Calculated properties

Compound, System, Method, Remark, Lower bound on the orders of magnitude by which uptake is faster on Mo(110) than on Si3N4 at 400 °C, Lower bound on the orders of magnitude by which uptake is faster on Mo(110) than on Si3N4 at 550 °C, "Upper bound for the uptake rate on Mo(110) relative to that on Si3N4, as log10, at 400 °C", "Upper bound for the uptake rate on Mo(110) relative to that on Si3N4, as log10, at 550 °C"
"clean Mo(110) vs. a-Si3N4, σ(NH2) = 4.3 nm⁻², σ(NH) = 4.3 nm⁻²", "initial uptake of MoCl5 after the inhibitor pyridine (100 Pa; a full layer wherever it stays), precursor pressure of 10 Pa", transition-state theory on rev-vdW-DF2//r2SCAN+rVV10 (no better than guessing on published processes), "this method missed its lab check on sticking probabilities; first steps on ideal surfaces, not a film's selectivity; one patch of a glass that a learned potential made; the limits are for a further step that takes 1 s or no time; the slab has a lower form; this approach missed its lab check on selectivity; uptake on Mo(110) may be too high; uptake on Si3N4 may be too high", -6.0, -8.3, 0.5, 1.4